DFT results

rhombohedral La2Fe17 [R-3m, #166]
functional: DFT (LDA)
remark: doubtful: it includes the strain energy of another functional's geometry
enthalpy of formation: 0.06 eV per atom

Ag4Zn2SnSiO8 [P1], -2.4% biaxial strain in the (100) plane, other dimensions held
functional: AM05
calculated lowest direct band-gap energy E_dir: 0.209 eV

Cu2GaAlS4 [I-4], -1.5% uniaxial strain along [110]
functional: DFT-r2SCAN
calculated E_gap: 1.76 eV

hexagonal YPdGa [P-62m, #189], (0001) in-plane biaxial strain of -2.4%
functional: DFT-r2SCAN
avg. in-plane stress (+ = tension): -1.671 GPa

monoclinic C5FeO5 [C2/c, #15], (100) in-plane biaxial strain of +2.4%
functional: HSE06+D3
calculated E_gap: 4.92 eV

Ti2WFe3 [P4/mmm]
functional: vdW-DF-cx
remark: doubtful: it includes the strain energy of another functional's geometry
enthalpy of formation: -0.24 eV per atom

orthorhombic KTlInF7 [Imma, #74], 0% unlike-species pairs, Imm2 ordering
functional: DFT-r2SCAN
electron band mass: 0.53 m₀

orthorhombic Zr2MgN [Cmcm, #63]
functional: MACE-MPA-0 (machine-learned potential)
remark: without LO-TO splitting
maximum zone-center phonon frequency (no LO-TO splitting): 441 1/cm

monoclinic Mg2Pd2Ga3 [C2/m, #12]
functional: DFT-PBEsol
calculated E_gap: 0.00 eV

orthorhombic Ag3GeTe4 [Pmn21, #31]
functional: DFT-r2SCAN
D_calc: 6.073 g cm⁻³
mean nearest-neighbour distance: 2.667 angstrom
lattice constant a: 8.677 angstrom
lattice parameter b: 7.710 angstrom
unit-cell parameter c: 7.411 angstrom
average Ge-site bond length (4 nearest neighbors): 2.618 angstrom

triclinic C4H8N3O4P [P1, #1]
functional: DFT-r2SCAN
remark: doubtful: it includes the strain energy of another functional's geometry
enthalpy of formation: -0.69 eV per atom

rhombohedral Ga6Al2P5Sb3 [R3m, #160], (11-20) in-plane biaxial strain of +0.8%
functional: DFT-r2SCAN
atomic volume: 23.7 Å^3/atom